Calculated properties

Q: What does rev-vdW-DF2 give for YSbSe3 (R3m, no. 160)?
A: The volume per atom is 27.6 Å^3/atom.

Task: estimate the r2SCAN+rVV10 result for CdCs4As14 (P2_1/c, no. 14).
Answer: particle elongation (Gibbs–Wulff construction) 1.004, flatness of the equilibrium crystal shape 1.33, percentage of total facet area from the dominant form in the equilibrium morphology 25 %, ⟨γ⟩_Wulff 0.24 J/m², E_f of a 5 nm nanoparticle -0.319 eV per atom and Wadell sphericity of the Wulff polyhedron 0.91

Task: estimate the the study of adsorption in HSE06+D4 (starting from r2SCAN's structures) result for a (110) slab of Ga2SiS (I-42d, no. 122).
Answer: HSE06-D4 adsorption energy of CO -0.41 eV

Q: What does r2SCAN+rVV10 give for NbHg7Tl16Te16 (P1, no. 1)?
A: The maximum local magnetic moment is 0.60 μ_B, the μ_0M_s is 0.00 T and the energy gain of the FM state over the most stable alternative spin configuration is -4 meV per magnetic atom.

Q: What does DFT (r2SCAN) give for the (001) surface of ThSnSe (P4/nmm) (remark: on (001), next to Th)?
A: The E_a(CO2* dissociation, r2SCAN) is 1.42 eV, the r2SCAN CO2(g) dissociative chemisorption barrier is 1.012 eV, the dissociative chemisorption energy of CO2 with fragments on neighbouring sites at the r²SCAN level is 0.33 eV and the DFT-r2SCAN transition-state energy for bond cleavage in CO2 is 1.01 eV.

Task: estimate the DFT (r2SCAN) result for a (0001) slab of Nb2SrBa3O9 (P6_3/m, no. 176).
Answer: surface energy 0.85 J/m²

Q: What does DFT-PBEsol give for SnHf4C3 (P6_3/mmc, no. 194) (rich: C)?
A: The surface energy γ of the lowest-energy face in its most stable termination at the carbon-rich limit is 0.97 J/m² and the electron work function for the energetically most favorable surface orientation and termination in the carbon-rich limit is 5.01 eV.

Q: What does DFT (r2SCAN) give for a (110) slab of copper magnesium tin sulfide (Cu2MgSnS4) (I-42m, no. 121) (remark: on (110), next to Cu, Mg and S)?
A: The dissociative chemisorption energy of H2 with fragments on neighbouring sites at the r²SCAN level is -0.04 eV.